Simulation summary

Compound & System & Theory & Remark & Result \\
\hline
α-cristobalite SiO2(101) with 4.9 single silanols per nm² & O atom (in C6H20GeHfN3O3; bonded to H and Ge; donating an H bond to N; one of 2 alike) of the adsorbed product of the step Ge-O-H* + Hf(NMe2)4 → Ge-O-Hf(NMe2)3* + HNMe2 (earlier: GeCl4 binds at O-H and loses Cl as HCl, then H2O replaces the grafted group's Cl with OH, releasing HCl (three times)), coverage 0.61 per nm² & HSE06 ΔSCF on r²SCAN+rVV10 geometries & its lab check passed, but had no case like this; the product may have lower forms & BE(O 1s) relative to E$_{vac}$ of the surface prior to adsorption (single-line experimental calibration) 537.19 eV; O 1s chemical shift referenced to the substrate's own O 1s line -0.76 eV \\
hydroxylated α-Al$_{2}$O$_{3}$(0001) surface with 15.3 bridging OH groups per nm² & surface O atom (bonded to 2 H and 2 Al; donating an H bond to I, donating 2 H bonds to O; level with the adsorbate-free surface's top heavy atom) beside reacted HI (split into I (with no bond to the surface) and H (on O)), at a coverage of 0.73/nm² & HSE06 ΔSCF on r²SCAN+rVV10 geometries & its lab check passed, but had no case like this; other products may be lower & BE(O 1s) relative to E$_{vac}$ of the surface prior to adsorption (single-line experimental calibration) 537.46 eV; O 1s chemical shift referenced to the substrate's own O 1s line 3.31 eV \\
TiN(001)/a-HfO$_{2}$/TiN(001) stack with 5.2 extra O atoms per nm² & O atom (bonded to 1 Ti at 1.87 Å and 2 Hf at 2.18 to 2.20 Å; 2.8 Å from the defect's centre; 2.1 Å into the amorphous HfO2 from the electrode's outer plane) at Cl on N's site (in the electrode's outer plane) in a stack & LAK ΔSCF on r²SCAN geometries & atoms' shifts narrowly missed their lab check; one small model of the interface; the stack has a lower, rebuilt form; includes a wider rearrangement of the stack; atoms move off their sites; the oxide's binding energies are probably too high & O 1s binding energy relative to the Fermi level, calibrated to one measured line 530.21 eV \\
amorphous InGaZnO4 with 6.9 OH per nm² & surface O atom (bonded to H and 2 Zn; accepting an H bond from O, donating an H bond to S; 0.7 Å below the adsorbate-free surface's top heavy atom) beside reacted H2S (split into SH (on Zn) and H (on O)), coverage 0.86 per nm² & HSE06 ΔSCF on r²SCAN+rVV10 geometries & its lab check passed, but had no case like this; one small patch, and a learned potential made the glass; the surface is metastable, as it has a lower form; other products may be lower & BE(O 1s) relative to E$_{vac}$ of the surface prior to adsorption (single-line experimental calibration) 536.23 eV; O 1s chemical shift referenced to the substrate's own O 1s line 1.70 eV \\